DFT results

[RuF5(H2O)]²⁻ in aqueous solution (octahedral, S = 1/2) was studied in B3LYP-D4/C-PCM with 12 explicit outer waters, where its mean bond length from Ru to F equals 2.013 Å, its mean bond length from Ru to water equals 2.098 Å, its number of hydrogen bonds donated to the outer waters equals 2 and its number of hydrogen bonds accepted from the outer waters equals 9. Within B3LYP-D4/C-PCM with 12 explicit outer waters, [RuF2(OH)3(H2O)]²⁻ in aqueous solution (octahedral, S = 1/2) is found to have a mean bond length from Ru to F of 2.072 Å, a mean bond length from Ru to hydroxide of 2.017 Å, a mean bond length from Ru to water of 2.179 Å, a number of hydrogen bonds donated to the outer waters of 5 and a number of hydrogen bonds accepted from the outer waters of 11.